Q: What does HSE06 with spin-orbit coupling where it matters, at 300 K give for In5As3Se3 (Cm, No. 8) (carriers: holes)?
A: The m*_DOS,h (HSE06) is 0.48 m₀.